* B-Nb2O5 in C2/c, Na on Nb's site: r²SCAN (remark: this charge state isn't settled) nearest-neighbour Na–O distance, charge state +4 2.15 Å, distance of the Na atom from the lattice site, charge +4 0.06 Å, nearest-neighbour Na–O distance, charge state +1 2.14 Å, distance of the Na atom from the lattice site, charge +1 0.28 Å